[binary-encounter-Bethe (BEB) theory on Hartree-Fock orbitals with an ωB97M-V threshold] gaseous SnCl2(NH2)2, name: diamidodichlorotin (remark: this method missed its lab check): peak total electron-impact ionization cross section = 14.1 Å²
[r²SCAN] MoP in P-6m2, Ir migration by the vacancy mechanism, on Mo's site, paired with a vacancy of Mo, rich limits set by the pure elements or spontaneous vacancies, ignoring other compounds (remark: this method missed its lab check; a structure wasn't relaxed in its final electronic state; a saddle isn't fully relaxed; an upper bound; diffusion in real samples may be far faster): activation energy of diffusion with equilibrium vacancies (Mo-rich) = 5.88 eV, activation energy of diffusion with equilibrium vacancies (P-rich) = 4.47 eV